Sr3AlHO4 (I4/mcm) by DFT-r2SCAN => density ρ 4.65 g cm⁻³, E_hull (compound itself excluded from the hull) -24 meV atom⁻¹, cohesive energy of the solid 5.28 eV/atom
Na3SnSb3Te7 (R3) by DFT-HSE06 => calculated minimum direct band gap 1.24 eV
K₂Al₂Sb₂O₇ (P3̄m1, trigonal) by DFT-r2SCAN (remark: without LO-TO splitting) => highest-frequency Γ mode without LO–TO splitting 1001 cm^-1
Li₂Pd₂H (P4/mmm, tetragonal) by DFT-r2SCAN => density ρ 6.58 g cm⁻³, E_hull (compound itself excluded from the hull) 33 meV atom⁻¹, cohesive energy of the solid 3.13 eV/atom, DOS at the Fermi level 0.266 per eV per atom